r²SCAN+rVV10 predicts that the rearranged fluorinated (0001) surface of hexagonal La$_{2}$O$_{3}$, with F, after uptake of 6.7 HF per nm² (1.20 nm² cell) (remark: a rebuilt layer, which a real surface needn't reach) has a mean QTAIM (Bader) atomic charge of added H bonded to 1 O of 0.58 e and a mean H-O bond length for added H bonded to 1 O of 0.967 Å.
r²SCAN+rVV10 gives a rearranged form of amorphous Ta2O5 with OH, after replacing 0.8 OH per nm² by Br (1.27 nm² cell) (remark: one patch of a glass that a learned potential made; the starting surface has a lower form) a mean QTAIM (Bader) atomic charge of added Br bonded to 1 Ta of -0.64 e and a mean Br-Ta bond length for added Br bonded to 1 Ta of 2.622 Å.
r²SCAN+rVV10 gives initially bare Rh(111), after adsorbing 8.0 N per nm² (0.75 nm² cell) (remark: r2SCAN+rVV10's magnetism here may be an artefact) a mean Bader charge (added N bonded to 3 Rh, in an hcp hollow) of -0.65 e and a mean N-Rh bond length (added N bonded to 3 Rh, in an hcp hollow) of 1.890 Å.
r²SCAN+rVV10 predicts that GaN(10-10), with one OH on each top Ga and one H on each top N, after adsorbing 1.0 HCl per nm² (0.99 nm² cell) (remark: a rebuilt layer, which a real surface needn't reach) has a mean QTAIM (Bader) atomic charge of added H bonded to 1 N of 0.37 e and a mean H-N bond length for added H bonded to 1 N of 1.012 Å.
r²SCAN+rVV10 predicts that initially bare α-MoO3(010), after adsorbing 1.5 HBr per nm² (1.29 nm² cell) (remark: the slab may be too thin) has a mean QTAIM (Bader) atomic charge of added Br bonded to 1 H of -0.14 e and a mean Br-H bond length for added Br bonded to 1 H of 1.427 Å.
r²SCAN+rVV10 predicts that initially bare Nb(110), after adsorbing 9.8 N per nm² (0.92 nm² cell) (remark: a rebuilt layer, which a real surface needn't reach) has a Bader charge averaged over added nitrogen atoms that each bind 6 Nb and sit over 0.6 Å below one or more of those of -1.74 e and a mean bonded N–Nb interatomic distance for introduced nitrogen (coordinated by 6 Nb, at least one exceeding its height by more than 0.6 Å) of 2.162 Å.
r²SCAN+rVV10 gives a reconstructed hydroxylated tetragonal SrTiO$_{3}$(001), SrO-terminated, with OH bridging two Sr and lattice OH, after adsorbing 6.6 HCl per nm² (1.21 nm² cell) (remark: a rebuilt layer, which a real surface needn't reach) a mean QTAIM (Bader) atomic charge of added H bonded to 1 O of 0.60 e and a mean H-O bond length for added H bonded to 1 O of 0.973 Å.